α-Pa(110) grown on body-centered tetragonal In(101) was studied in r2SCAN+rVV10, where its work of separation equals 2.26 J/m², its shortest distance across equals 3.32 Å and its contact potential equals -0.384 eV.

Fm-3m Al(111) on Pnma SrZnO2(001) was studied in r2SCAN+rVV10, where its shortest distance across equals 1.82 Å and its interface dipole equals 1.31 eV.

cubic PbS(100) grown on cubic BAs(100), coincidence cell 2 was studied in r2SCAN+rVV10, where its work of separation equals 0.713 J/m², its shortest distance across equals 2.25 Å and its interface dipole equals -0.953 eV.

the ErScO₃–4H-SiC interface was studied in r2SCAN (remark: a learned potential made the glass), where its insulator density equals 6.27 g/cm³ and its insulator's optical permittivity equals 3.90.

rhombohedral AlF₃(011̄2) grown on trigonal BaMg₂Bi₂(101̄1), coincidence cell 3 was studied in r2SCAN+rVV10, where its work of separation equals 0.544 J/m², its shortest distance across equals 1.96 Å and its interface dipole equals 0.511 eV.

a solid solution of arsenic in copper at a temperature of 550 K was studied in r2SCAN, where its free energy of segregation to grain boundaries equals -0.622 eV, its segregation energy at the deepest site equals -0.862 eV and its volume added per dissolved atom equals 5.12 Å³.

Within r2SCAN+rVV10, Fm-3m Au(111) on R-3m Pt3Te4(0001) is found to have a work of separation of 1.14 J/m², a shortest distance across of 2.72 Å and a contact potential of 0.463 eV.

Within r2SCAN+rVV10, rhombohedral RbDyO₂(101̄4) grown on cubic Si(111) is found to have a shortest distance across of 1.72 Å.

Within r2SCAN+rVV10 with HSE06 band edges, the cubic MnS(100)/cubic SrCl₂(111) heterojunction, coincidence cell 3 is found to have a valence offset (film less substrate) of 2.88 eV and a conduction offset (film less substrate) of -0.952 eV.

Within r2SCAN+rVV10 with HSE06 band edges, the cubic RbCaF₃(100)/cubic KHgF₃(100) heterojunction, coincidence cell 2 is found to have a valence offset (film less substrate) of -2.44 eV and a conduction offset (film less substrate) of 4.11 eV.

Within r2SCAN+rVV10 with HSE06 band edges, the trigonal BaZnO₂(0001)/hexagonal MoTe₂(0001) heterojunction is found to have a valence offset (film less substrate) of -0.324 eV and a conduction offset (film less substrate) of 2.45 eV.

a vertical WTe₂/BiITe heterostructure of monolayers was studied in HSE06 with r2SCAN's spin-orbit shift (remark: unreliable, as it has next to no gap), where its computed lower sheet's gap equals 1.17 eV and its computed upper sheet's gap equals 1.14 eV.

a vertical HgI₂/PtSTe heterostructure of monolayers was studied in r2SCAN+rVV10, where its binding energy equals 10.5 meV/Å², its spacing equals 3.77 Å and its interface dipole equals 0.106 eV.

cubic NaF(100) grown on cubic GaN(110), coincidence cell 2 was studied in r2SCAN+rVV10, where its work of separation equals 0.484 J/m², its shortest distance across equals 1.97 Å and its interface dipole equals -1.64 eV.

Within r2SCAN+rVV10, rhombohedral CdCN₂(112̄0) grown on orthorhombic GeSe(100) is found to have a work of separation of 0.438 J/m², a shortest distance across of 2.69 Å and an interface dipole of 0.0951 eV.

the rhombohedral CuRhO₂(011̄2)/cubic Si(100) heterojunction was studied in r2SCAN+rVV10 with HSE06 band edges, where its valence offset (film less substrate) equals -0.656 eV and its conduction offset (film less substrate) equals 0.520 eV.

a V electrode on Al₂O₃ was studied in r2SCAN (remark: a learned potential made the glass), where its work function of the parted electrode equals 3.83 eV and its unrelaxed work of separation equals 3.11 J/m².

the interface of In₀.₁₂₅Al₀.₄₃₇₅Ga₀.₄₃₇₅As₀.₈₁₂₅P₀.₁₈₇₅ with Ge, pseudomorphic on MgS₀.₅₆₂₅Se₀.₄₃₇₅(110) was studied in HSE06 + spin-orbit coupling (remark: this method failed a lab check: barrier for electrons), where its electron barrier from the first layer into the second equals -0.423 eV.

Within a dielectric-dependent hybrid + spin-orbit coupling, the interface of β-Al₀.₂₅In₀.₅Ga₁.₂₅O₃ with β-Al₀.₅In₀.₂₅Ga₁.₂₅O₃, pseudomorphic on β-Al₀.₂₅In₀.₅Ga₁.₂₅O₃(010) (remark: this method failed a lab check: barrier for holes) is found to have a hole barrier from the first layer into the second of 0.0233 eV.

Within r2SCAN+rVV10, MoSi₂(110)/monolayer WSi₂N₄ is found to have a unrelaxed work of separation of 0.397 J/m², a spacing of 3.48 Å, a work function of the contact of 4.16 eV and a change of vacuum level on adding the sheet of -0.491 eV.

cubic NaCl(100) grown on tetragonal La₂O₂Te(102) was studied in r2SCAN+rVV10, where its work of separation equals 0.627 J/m², its shortest distance across equals 2.34 Å and its interface dipole equals 0.190 eV.

hcp Os(101̄0) grown on rock-salt LiH(100) was studied in r2SCAN+rVV10 (remark: this method failed a lab check: work of separation), where its work of separation equals 2.36 J/m².

Within r2SCAN+rVV10 with HSE06 band edges, a vertical SbI₃/BiOBr heterostructure of monolayers (remark: this method failed a lab check: barrier for holes) is found to have a hole barrier from the lower sheet into the upper of -1.49 eV.

Within r2SCAN, a solid solution of lead in silver at a temperature of 900 K is found to have a free energy of segregation to grain boundaries of -0.250 eV, a segregation energy at the deepest site of -0.535 eV and a volume added per dissolved atom of 10.4 Å³.